Calculated properties

| formula | symmetry | system | functional | remark | result |
|---|---|---|---|---|---|
| diamond cubic silicon | Fd-3m, cubic | Mg_Si center, charge 0, spin 1, about C3v symmetry, nucleus: Si with 3 Si at 2.33 Å and 1 Mg at 2.49 Å, 4.18 Å from the atom with the most spin | DD-PBE0 on HSE06 geometries | - | ∫(ρ↑ − ρ↓) dV over the atom's Voronoi cell 0.011 electrons |
| beta-Si3N4 | P63/m | Si on N's site next to a vacancy of N, charge -3, spin 1/2, on the N site with 3 Si at a mean 1.74 Å and the N site with 3 Si at a mean 1.74 Å, about C1 symmetry, nucleus: Si with 2 N at 1.79 to 1.83 Å and 2 Si at 2.18 to 2.34 Å, 2.34 Å from the atom with the most spin | PBEsol on HSE06 geometries | - | ∫(ρ↑ − ρ↓) dV over the atom's Voronoi cell 0.165 electrons |
| 3C-silicon carbide | - | (O_C + V_Si) complex, 3C polytype, charge -1, spin 1/2, about Cs symmetry, nucleus: Si with 4 C at 1.83 to 1.91 Å, 1.83 Å from the atom with the most spin | DD-PBE0 on HSE06 geometries | - | ∫(ρ↑ − ρ↓) dV over the atom's Voronoi cell 0.007 electrons |
| α-quartz silica | - | (Zr_Si + H_i) complex, charge 0, spin 1/2, about C1 symmetry, nucleus: Si with 4 O at 1.61 to 1.62 Å, 4.93 Å from the atom with the most spin | r2SCAN on HSE06 geometries | this charge is never the stable one | ∫(ρ↑ − ρ↓) dV over the atom's Voronoi cell 0.005 electrons |
| monoclinic hafnium oxide | P2_1/c, monoclinic | Mg_Hf center, charge -1, spin 1/2, about C1 symmetry, nucleus: Hf with 7 O at 2.04 to 2.23 Å, 2.23 Å from the atom with the most spin | HSE06 | this charge is never the stable one | ∫(ρ↑ − ρ↓) dV over the atom's Voronoi cell -0.011 electrons; l = 1 component of the spin population in the atom's PAW sphere -0.001 electrons; d contribution to the site's PAW-sphere spin magnetisation -0.011 electrons |
| C-type yttrium oxide | - | V_O center, charge +1, spin 1/2, about C1 symmetry, nucleus: Y with 5 O at 2.16 to 2.29 Å, 3.71 Å from the atom with the most spin | HSE06 | - | ∫(ρ↑ − ρ↓) dV over the atom's Voronoi cell 0.127 electrons; s-orbital spin population in the atom's PAW sphere 0.005 electrons; l = 1 component of the spin population in the atom's PAW sphere 0.026 electrons; d contribution to the site's PAW-sphere spin magnetisation 0.028 electrons; f-projected spin magnetization within the atom's PAW sphere 0.004 electrons |
| HfSiO4 | I41/amd | vacancy of Si, charge 0, spin 1, about C1 symmetry, nucleus: Si with 4 O at 1.62 to 1.64 Å, 3.08 Å from the atom with the most spin | HSE06 | a lower, rearranged state exists; the state is in doubt | ∫(ρ↑ − ρ↓) dV over the atom's Voronoi cell 0.000 electrons |
| zinc-blende Si0.5Ge0.5 | - | (B_Ge + V_Si) complex, an ordered alloy, charge -1, spin 1, about C3v symmetry, nucleus: Si with 4 Ge at 2.40 to 2.42 Å, 2.42 Å from the atom with the most spin, mean of 6 alike | HSE06 | the ground state is unsure | ∫(ρ↑ − ρ↓) dV over the atom's Voronoi cell 0.060 electrons; s-orbital spin population in the atom's PAW sphere 0.004 electrons; l = 1 component of the spin population in the atom's PAW sphere 0.017 electrons; d contribution to the site's PAW-sphere spin magnetisation 0.003 electrons |